Computed values

1. reaction Ti(N(CH3)2)2Cl2* → Ti(N(CH3)2)2Cl* + Cl* on Al-terminated Al3Ti(110) precovered with 2.9 N(CH3)2 per nm², cell cross-section 1.4 nm^2: rev-vdW-DF2 (remark: the barrier may be too high, as the path starts above the reactants' lowest state; the program warned about an electronic state; the layer rearranges into a higher form than its reference, and a lower one may exist) Ti-Cl bond length in the transition state (breaking bond) 3.25 angstrom, magnitude of the imaginary vibrational wavenumber at the saddle point, slab kept rigid 97 1/cm, net Bader charge of the adsorbate at the transition state -1.86 e, ΔZPE‡ (forward) 0.04 eV
2. reaction TiCpCl* → Ti(Cp)* + Cl* on Si/Ti-terminated Ti5Si3(0001): rev-vdW-DF2 (remark: the program warned about an electronic state) Ti-Cl bond length in the transition state (breaking bond) 2.80 angstrom, magnitude of the imaginary vibrational wavenumber at the saddle point, slab kept rigid 34 1/cm, net Bader charge of the adsorbate at the transition state 0.01 e, ΔZPE‡ (forward) 0.09 eV